First-principles data

## SiHI3(ads) → SiI3(ads) + H(ads) on HfSi(210) (Si termination, b < c < a setting)
r²SCAN+rVV10//rev-vdW-DF2 results
remark: the same calculation in rev-vdW-DF2 missed its lab check; it probably has a faster way to split; only an estimate, as no saddle converged; further bonds break past the saddle
E_TS − E(gas-phase reactant): -1.51 eV

## the reaction N2H4* → 2 NH2* on Mo(321) precovered with 6.3 I per nm², 1.11 nm² cell
RPBE//rev-vdW-DF2 results
remark: the barrier may be too high, as the path starts above the reactants' lowest state; any barrier to entering the layer is left out
E_TS − E(gas-phase reactant): 0.53 eV

## reaction Ru(cymene)(chd)* → Ru(cymene)* + chd* on Ru(0001) precovered with 3.8 NH per nm², 1.59 nm² cell, chd: 1,3-cyclohexadiene, cymene: p-cymene
optB88-vdW//rev-vdW-DF2 results
remark: the same calculation in rev-vdW-DF2 missed its lab check on clean surfaces' barriers; the path may rise further; any barrier to entering the layer is left out; only an estimate, as no saddle converged
E_TS − E(gas-phase reactant): 0.14 eV

## the reaction CH3OH* → CH3* + OH* on Rh(211) precovered with 1.7 hfac per nm², 1.78 nm² cell, hfac: hexafluoroacetylacetonate
optB88-vdW//rev-vdW-DF2 results
remark: the same calculation in rev-vdW-DF2 missed its lab check on clean surfaces' barriers; the layer has a lower arrangement that the search missed; the search may have missed a lower arrangement of the layer; any barrier to entering the layer is left out
E_TS − E(gas-phase reactant): 0.19 eV

## the reaction Ru(chd)(CO)3* → Ru(cyclo[CH2CHCHCHCHCH])(CO)3* + H* on Al-terminated RuAl(100) precovered with 22.3 Ru per nm², 1.61 nm² cell, chd: 1,3-cyclohexadiene
r²SCAN+rVV10//rev-vdW-DF2 results
remark: the same calculation in rev-vdW-DF2 missed its lab check on clean surfaces' barriers; may include the slab's own magnetism; the program warned about an electronic state; the layer rearranges into a higher form than its reference, and a lower one may exist; the search may have missed a lower arrangement of the layer; further bonds break past the saddle
E_TS − E(gas-phase reactant): -5.15 eV

## the reaction CH3CH2I* → CH2CH2I* + H* on Ir(111) precovered with 1.9 (Cp) per nm², 1.61 nm² cell
optB88-vdW//rev-vdW-DF2 results
remark: the same calculation in rev-vdW-DF2 missed its lab check on clean surfaces' barriers; the layer has a lower arrangement that the search missed; any barrier to entering the layer is left out; further bonds break past the saddle
E_TS − E(gas-phase reactant): -0.65 eV

## the reaction Al(acac)Cl2* → AlCl2* + acac* on Al-terminated NiAl(100), acac: acetylacetonate
RPBE//rev-vdW-DF2 results
remark: DFT didn't follow the whole path
E_TS − E(gas-phase reactant): -0.99 eV

## the reaction Ni(iPr-dad)2* → Ni(CH3CH(CH3)NCHCHNC(CH3)CH3)(iPr-dad)* + H* on Ni/Si-terminated NiSi(111) precovered with 2.6 H per nm², 1.54 nm² cell, iPr-dad: 1,4-diisopropyl-1,4-diazabutadiene
optB88-vdW//rev-vdW-DF2 results
remark: the same calculation in rev-vdW-DF2 missed its lab check on clean surfaces' barriers; any barrier to entering the layer is left out
E_TS − E(gas-phase reactant): -1.09 eV